Calculated properties

Crystal, Space group, Case, Functional, Direction-averaged surface stress (tensile positive) [N/m]
Pd1 Si1 Y1, "Pmmn, No. 59", "(001) slab, top layer Pd, then Si", r²SCAN, 0.5
LiRh, P-6m2, "(0001) surface, ending in half a plane of Li over Rh", r²SCAN, 1.9